Simulation summary

Q: What does PBEsol give for Ag3In3Sn2 (space group Pm)?
A: The ⟨d⟩ from the In site to its 12 NNs is 3.292 Å.

Q: What does PET-OMat-S (machine-learned potential) give for DyY (space group P-6m2) (uniaxial [0001] strain of +1.6%)?
A: The volume per atom is 32.6 Å^3/atom.

Task: estimate the PBEsol result for MgCdZn2O4 (space group Cm).
Answer: a 12.14 Å, unit-cell edge length b 3.326 Å, c-axis length 5.785 Å, calculated density 5.343 g/cc, ⟨dNN⟩ 1.994 Å and conventional unit-cell parameter β 118.1 deg

Q: What does BLYP give for a nanosheet of Zr2VSe6?
A: The work function φ is 5.18 eV.

Task: estimate the PBEsol result for NaCrNbS4 (space group P2/m).
Answer: electronic DOS in a window of about ±0.2 eV centered on the Fermi energy 0.262 states/eV per atom, spin polarization near EF -59.80 % and largest single-site spin moment (m_max) 2.550 μ_B

Q: What does r²SCAN give for cubic SrHfO3 (space group Pm-3m) (remark: without LO-TO splitting)?
A: The highest phonon wavenumber at q = 0 (without LO–TO splitting) is 589 cm^-1.

Q: What does RPBE give for CsAlSiO4 (space group Pnc2)?
A: The electron effective mass is 0.46 m_0.

Q: What does HSE06@PBE give for monoclinic ZrO2 (space group P21/c) (+1.5% biaxial strain in the (001) plane)?
A: The calculated band gap is 5.47 eV.
As measured, unstrained ZrO2 (monoclinic, P21/c) has a band gap of 5.83 eV (direct).

Task: estimate the PBEsol result for rocksalt HfN (space group Fm-3m) (pressurized to 1.5 GPa) (remark: without LO-TO splitting).
Answer: highest phonon wavenumber at q = 0 (without LO–TO splitting) 509 cm^-1

Q: What does PBE give for NaCl-type CsI (ε_biax = +3% in the (111) plane)?
A: The calculated band gap is 3.95 eV.
In the lab, unstrained CsI (phase not stated) shows a band gap of 6.2 eV (Tl-activated, approximate).

Task: estimate the r²SCAN result for VPtSi (space group F-43m) (lattice parameters set to VCoSi values).
Answer: ⟨dNN⟩ 2.330 Å and ⟨d⟩ from the Pt site to its 8 NNs 2.330 Å

Task: estimate the PBEsol result for Pb2HfZrO6 (space group R3m) (uniaxial [11-20] strain of -0.5%) (remark: doubtful).
Answer: mh* (harmonic average over directions) 0.832 m_0

Q: What does WC give for NbTaC (space group P3m1)?
A: The electronic DOS in a window of about ±0.2 eV centered on the Fermi energy is 0.302 states/eV per atom and the Fermi velocity averaged over the Fermi surface is 3.202 10⁵ m/s.

Task: estimate the PBE result for HfTiSi2C4 (space group P3m1) (ε_biax = -3% in the (0001) plane).
Answer: a 3.159 Å, c-axis length 11.14 Å, calculated density 5.702 g/cc, ⟨dNN⟩ 1.944 Å, minimum first-shell distance around Si 1.905 Å and maximum first-shell Si–neighbour separation r_max 1.918 Å

Task: estimate the GW (G₀W₀@PBE) result for ScInGa2O6 (space group P3m1) (pressurized to 2 GPa).
Answer: calculated band gap 3.45 eV

Task: estimate the PET-OMAD-S (machine-learned potential) result for Pb2ZnS2Se (space group I-4m2).
Answer: min. optical phonon freq. at Γ (imag. as negative) -38.10 cm^-1

Task: estimate the Stillinger-Weber (force field) result for Cd7SSe2Te4 (space group Cm).
Answer: G_Hill 24.62 GPa, polycrystalline Young's modulus (Hill) 63.02 GPa, VRH Poisson's ratio 0.280, longitudinal sound speed in the polycrystalline material 3.743 km s⁻¹, polycrystalline shear wave velocity 2.070 km s⁻¹ and Debye temperature from elastic constants 219.3 K

Q: What does PET-OMat-S+D3(BJ) (machine-learned potential) give for 6H-ZnS (initialized in form 1 of P63mc)?
A: The energy relative to wurtzite is -2.33 meV/atom.

Q: What does PBE give for ordered In0.5Al0.5Bi (space group R-3m)?
A: The a is 4.268 Å, the c-axis length is 22.27 Å, the calculated density is 7.939 g/cc, the ⟨dNN⟩ is 3.021 Å, the minimum first-shell distance around Al is 2.952 Å and the maximum first-shell Al–neighbour separation r_max is 2.952 Å.

Task: estimate the PBE+D3(BJ) result for ScB5N6 (space group R32).
Answer: electron effective mass 0.69 m_0

Q: What does PBEsol give for La2GaAlO6 (space group R-3)?
A: The electron effective mass is 1.48 m_0.

Q: What does PBEsol give for cubic PbTiO3 (space group Pm-3m) (at 8 GPa)?
A: The calculated band gap is 1.51 eV.

Task: estimate the Stillinger-Weber (force field) result for Cd2SSe (space group P3m1) (+1% uniaxial strain along [11-20]).
Answer: volume per atom 26.4 Å^3/atom

Q: What does PET-MAD-S 1.6 (machine-learned potential) give for HfZr2TiO8 (space group Cmmm) (ε_biax = -3% in the (001) plane)?
A: The energy relative to the unstrained structure is 25.82 meV/atom and the avg. in-plane stress (+ = tension) is -11.78 GPa.